DFT results

PtAgCuAl (P42/mmc, #131) by optPBE-vdW → E_form -0.35 eV/atom
TiMo2Sn (Ama2, #40) by HSE06 (remark: doubtful: it includes the strain energy of another functional's geometry) → E_form -0.19 eV/atom
SrCaAuAg (F-43m) by HSE06 → E_form -0.45 eV/atom
In3Ga2AlSb6 (P-4m2, #115) by TPSS (remark: doubtful: it includes the strain energy of another functional's geometry) → E_form -0.08 eV/atom
ordered Cd0.25Zn0.75Se (R3m, #160) by PET-OMat-S (machine-learned potential) → E_form -0.67 eV/atom
YLaCu (Cmcm) by WC → E_form -0.02 eV/atom
ScNbS4 (C2/m, #12) by optB88-vdW (remark: doubtful: it includes the strain energy of another functional's geometry) → E_form -1.35 eV/atom
Na2Be2SbAs (P-6m2, #187), 1/1 SL by r2SCAN+D3(BJ) → E_form -0.37 eV/atom
Zr2N (P42/mnm, #136) by SevenNet-0 (machine-learned potential) → E_form -1.23 eV/atom
BClBrI (P21/m, #11) by rVV10 → E_form -0.74 eV/atom
GaAl5N3As3 (P3m1, #156) by HSE06 (remark: doubtful: it includes the strain energy of another functional's geometry) → E_form -0.60 eV/atom
Sn3Ge2CPb2 (R3m, #160) by PET-MAD-S 1.6 (machine-learned potential) → E_form 0.48 eV/atom
YAuGa (P63/mmc, #194) by r²SCAN → E_form -0.90 eV/atom
BaPb2S3 (P-3m1, #164) by r²SCAN → E_form -1.24 eV/atom
CdGa4Bi4Te (R3m, #160) by BEEF-vdW (remark: doubtful: it includes the strain energy of another functional's geometry) → E_form -0.06 eV/atom
Ta3WMo2 (P4/mmm, #123) by WC → E_form -0.16 eV/atom
HfMo2N (Cmmm, #65) by BLYP → E_form -0.43 eV/atom
Mg2SnGeO6 (C2/m, #12) by PBEsol → E_form -2.05 eV/atom
Ga3BP3Sb (P3m1, #156) by PBEsol → E_form -0.01 eV/atom
LiScS2 (P-3m1, #164) by RPA@r2SCAN → E_form -2.07 eV/atom
TaAl2 (P4/nmm, #129) by r²SCAN → E_form 0.27 eV/atom
Mg2Cd2TeS3 (Pm, #6) by HSE06 (remark: doubtful: it includes the strain energy of another functional's geometry) → E_form -0.99 eV/atom
CsK2Cu3As2 (R-3m) by PBEsol+D3 → E_form -0.27 eV/atom
HfV2C2 (R-3m, #166) by RPA@r2SCAN → E_form -0.60 eV/atom
K2NaOBr (P4/mmm, #123) by r²SCAN → E_form -1.58 eV/atom
VGe2 (I4/mmm) by RPA@r2SCAN → E_form -0.12 eV/atom
Ag2ScPd2 (C2/m, #12) by r²SCAN → E_form -0.47 eV/atom
Y4RuNi3 (P4/mmm) by r2SCAN-L → E_form -0.38 eV/atom
Sr2Pt3Sn (R-3m, #166) by PBEsol → E_form -0.82 eV/atom
Mn4Ru2Al3Ga3 (I4/mmm, #139) by PBEsol → E_form -0.25 eV/atom
PtPd3 (R-3m, #166) by PET-OMat-S (machine-learned potential) → E_form -0.02 eV/atom
Rh3CuTi4 (P4/mmm, #123) by MACE-MPA-0 (machine-learned potential) → E_form -0.58 eV/atom